First-principles data

With HSE06+rVV10 on r2SCAN+rVV10 geometries, we obtain for one Na atom on a free-standing 1H-WSe₂ monolayer with an Se tetravacancy, two adjacent sites vacant in both the top and bottom faces (remark: not checked against measurements; leaving the opening costs more) an energy barrier for passing through the monolayer from the landing site of 1.11 eV.

With r2SCAN+rVV10, we obtain for single Au atom on freestanding 1H-WS₂ monolayer with two adjacent S vacancies in the top S layer (remark: not checked against measurements) an energy barrier for penetration through the sheet from above, measured from the landing site of 5.71 eV and a ΔE‡ for upward passage through the sheet, relative to the landing site on the lower face of 3.57 eV.

With HSE06+rVV10 on r2SCAN+rVV10 geometries, we obtain for Cu single atom + 21.8° 5/7 tilt GB (N-N bonds) in free-standing h-BN monolayer (remark: not checked against measurements) an energy barrier for penetration through the sheet from above, measured from the landing site of 2.52 eV and a ΔE‡ for upward passage through the sheet, relative to the landing site on the lower face of 2.36 eV.

Calculations on single silver atom on free-standing graphene with a V6 hexavacancy (one ring) with r2SCAN+rVV10 (remark: not checked against measurements; the atom falls into the opening, which then holds it; leaving the opening costs more) yield an energy barrier for passing through the monolayer from the landing site of 0.00 eV.

Calculations on one Ir atom on free-standing monolayer 1H-MoS2 with Nb in place of one Mo with RPBE on r2SCAN+rVV10 geometries (remark: not checked against measurements; assumes that the spin changes freely) yield an energy barrier for passing through the monolayer from the landing site of 3.42 eV.

Calculations on one H atom on free-standing monolayer h-BN with a divacancy with r2SCAN+rVV10 (remark: r2SCAN+rVV10 missed the one such barrier measured; only between two bound sites, not for getting free; leaving the opening costs more) yield an energy barrier for passing through the sheet from the landing site of 0.02 eV.

Calculations on one Ca atom on free-standing pristine monolayer 1H-MoTe2 with RPBE on r2SCAN+rVV10 geometries (remark: not checked against measurements; assumes that the spin changes freely) yield an energy barrier for passing through the monolayer from the landing site of 2.07 eV.

Calculations on an isolated Ni atom on suspended single-layer h-BN containing a V_B, strained 2% biaxially in tension with HSE06+rVV10 on r2SCAN+rVV10 geometries (remark: not checked against measurements; leaving the opening costs more) yield an energy barrier for passing through the monolayer from the landing site of 0.74 eV.